Computed values

At the r2SCAN level, FrAgSnCl2F4 (C2) shows an E_form of -2.1 eV atom⁻¹.
At the r2SCAN level, WNi2Si3 (Pmc2_1) shows an E_form of -0.4 eV atom⁻¹.
At the vdW-DF-cx level, IrBiSb (P2_1/c) (remark: doubtful: it includes the strain energy of another functional's geometry) shows an E_form of -0.1 eV atom⁻¹.
According to r²SCAN+SOC, Sc6Bi3Te2S (C2/m) (remark: doubtful: it includes the strain energy of another functional's geometry) has an E_form of -1.2 eV atom⁻¹.
At the HSE06 level, Hf4GeSi (P4/mcc) (remark: doubtful: it includes the strain energy of another functional's geometry) shows an E_form of -0.8 eV atom⁻¹.
At the OFR2 level, TaPt2 (Cmcm) (remark: doubtful: it includes the strain energy of another functional's geometry) shows an E_form of -0.8 eV atom⁻¹.
According to PBEsol, BaCa2Mg2In2 (R-3m) has an E_form of -0.3 eV atom⁻¹.
According to BEEF-vdW, LiAgAl2Se4 (I-4) has an E_form of -0.9 eV atom⁻¹.
At the rev-vdW-DF2 level, HfTaV2S8 (P2/m) shows an E_form of -1.2 eV atom⁻¹.
According to r²SCAN+rVV10, ZrNi4P2 (P42/mnm) (remark: doubtful: it includes the strain energy of another functional's geometry) has an E_form of -0.9 eV atom⁻¹.
According to r²SCAN+D3(BJ)+SOC, BaPtGa3 (I4mm) (remark: doubtful: it includes the strain energy of another functional's geometry) has an E_form of -0.7 eV atom⁻¹.
According to PBEsol, BaPbCr2O8 (I-4) has an E_form of -2.1 eV atom⁻¹.
According to r2SCAN, La3SiC2O9F3 (Amm2) has an E_form of -3.1 eV atom⁻¹.
According to SevenNet-0 (machine-learned potential), ordered ScZrSe1.5S1.5 (Pm) has an E_form of -1.6 eV atom⁻¹.
At the SevenNet-0 (machine-learned potential) level, Ba2Cu2S3O (Fmmm) shows an E_form of -1.1 eV atom⁻¹.
According to r²SCAN+rVV10, Pt2Ag5 (C2/m) (remark: doubtful: it includes the strain energy of another functional's geometry) has an E_form of 0.0 eV atom⁻¹.
At the r2SCAN level, ZrTaPtGe2 (Cm) shows an E_form of -0.6 eV atom⁻¹.
According to OFR2, Ga2SeTe2 (Cc) (remark: doubtful: it includes the strain energy of another functional's geometry) has an E_form of -0.4 eV atom⁻¹.
At the AM05 level, Sc2Co3Al (R-3m) (remark: doubtful: it includes the strain energy of another functional's geometry) shows an E_form of -0.4 eV atom⁻¹.
At the MACE-MPA-0 (machine-learned potential) level, ordered InTa0.5Nb0.5O4 (C2) shows an E_form of -2.4 eV atom⁻¹.
At the SevenNet-l3i5 (machine-learned potential) level, Ba2PdAu6Si (R-3m) shows an E_form of -0.6 eV atom⁻¹.
According to PET-OMat-S (machine-learned potential), Hf3VAl2C2 (P3m1) has an E_form of -0.6 eV atom⁻¹.
According to PBEsol, CsZnInP2 (C2/m) has an E_form of -0.3 eV atom⁻¹.
According to HSE06, Sr2CdPAs (Cmc2_1) (remark: doubtful: it includes the strain energy of another functional's geometry) has an E_form of -1.0 eV atom⁻¹.